With PBEsol + transition-state theory with r2SCAN vibrations, we obtain for V_Cu in monoclinic AlCu (C2/m, #12) (cell_angle_beta 125) (remark: the same calculation in r2SCAN missed its lab check on diffusion in compounds) a log10 Dd ∥ a (defect diffusivity in cm²/s, T = 300 °C) of -12.2.